Computed values

Ca$_{2}$KRbF$_{6}$ (space group Fm$\bar{3}$m), [001] axis strained by +3%, remaining dimensions unchanged | WC | electron effective mass: 0.53 m_e
mercuric sulfate (HgSO$_{4}$) (space group F$\bar{4}$3m) | DFT-r2SCAN | electron effective mass: 0.48 m_e
Li$_{2}$N$_{2}$S$_{3}$O$_{3}$ (space group C2), -1% uniaxial deformation along [100] | DFT (LDA) (remark: doubtful: the gap is so narrow that the bands may be inverted) | electron effective mass: 1.04 m_e
YInF6 (space group P4/mmm), +1.5% biaxial strain in the (110) plane | DFT-r2SCAN | electron effective mass: 0.59 m_e
TiSi4C5 (space group R3m), at 2 GPa | DFT-r2SCAN | electron effective mass: 1.01 m_e
Ge$_{2}$Sn$_{3}$SiN$_{8}$ (space group Pm), +1.5% (100) biaxial strain | DFT-PBE | electron effective mass: 0.17 m_e
SrPbZrSnO6 (space group Pm), on the lattice of SrPbZrTiO6 | DFT-PBE | electron effective mass: 0.53 m_e
SnSi6C7 (space group R3m), +3% uniaxial strain along [11-20] | DFT-r2SCAN | electron effective mass: 0.39 m_e
CdZnW2O8 (space group P2) | PBEsol+U | electron effective mass: 1.88 m_e
Al$_{3}$In$_{2}$BN$_{6}$ (space group Cm), fixed Ga$_{2}$Al$_{3}$BN$_{6}$ cell | DFT (LDA) | electron effective mass: 0.35 m_e
ordered Ga$_{0.25}$Al$_{0.75}$N (space group Cc) | DFT (LDA) (remark: doubtful) | electron effective mass: 0.37 m_e
WMoO6 (space group Pm), +1.5% biaxial strain in the (001) plane | revPBE (remark: doubtful) | electron effective mass: 1.05 m_e
TiZr$_{2}$GeO$_{8}$ (space group Cm), -2.4% (010) biaxial strain | DFT-r2SCAN (remark: doubtful) | electron effective mass: 4.91 m_e
CdK$_{2}$F$_{2}$Cl$_{2}$ (space group I4/mmm) | DFT-PBEsol | electron effective mass: 0.52 m_e
InBN$_{2}$ (space group P3m1) | mBJ | electron effective mass: 0.26 m_e
Pb4SSe2Te (space group Pm) | DFT (LDA) | electron effective mass: 0.26 m_e